When the initial uptake of (2,4-dimethylpentadienyl)(ethylcyclopentadienyl)ruthenium after the inhibitor bis(dimethylamino)dimethylsilane (100 Pa; a full layer wherever it stays) on pristine Ru(0001) against a methylated amorphous SiO2 model of SiOCH bearing 2.8 Si-CH3 and 1.4 OH groups per nm² (under 10 Pa of precursor) is calculated with transition-state theory on optB88-vdW//r2SCAN+rVV10 (no better than guessing on published processes) (remark: r2SCAN+rVV10 missed its lab check on sticking probabilities; first steps on ideal surfaces, not a film's selectivity; one patch of a glass that a learned potential made; the slab may have a lower form; this approach missed its lab check on selectivity; uptake on Ru(0001) may be too high; uptake on SiOCH is rough), the log10 uptake rate on Ru(0001) minus log10 uptake rate on SiOCH at 150 °C is 11.3, the log10 uptake rate on Ru(0001) minus log10 uptake rate on SiOCH at 250 °C is 8.5 and the log10 uptake rate on Ru(0001) minus log10 uptake rate on SiOCH at 350 °C is 6.4.